{"compound": "non-crystalline InGaZnO₄ formed by cooling at 270 kelvin per picosecond", "system": "Ga atom (bonded to 4 O; 3.88 Å from the defect) at an O vacancy (charge +2; the missing O was bonded to 1 In and 2 Zn; nearest metals Zn at 1.9 Å, Zn at 2.3 Å, In at 2.4 Å, Zn at 3.3 Å and In at 3.3 Å)", "method": "HSE06 on r²SCAN geometries", "remark": "such values missed their lab check; a learned potential made the glass", "⁷¹Ga NMR quadrupolar coupling parameter C_Q [MHz]": 20.7}